1. α-cristobalite SiO2(101) slab bearing 4.9 single silanols (≡Si-OH) per square nanometer of surface, band of the Si-O stretch of O bonded to Hf and Si (mixed with the Hf-O stretch of O bonded to Hf and Si; bend of OH bonded to Si; one mode per cell) at the reacting site after the step Si-O-H* + HfCl4 → Si-O-HfCl3* + HCl (earlier: SiCl4 binds at O-H and loses Cl as HCl, then H2O replaces the grafted group's Cl with OH, releasing HCl (three times)), 1.6 nm² cell: rev-vdW-DF2 (remark: such values missed their lab check in r2SCAN+rVV10; the product may have lower forms) harmonic vibrational frequency 1005 1/cm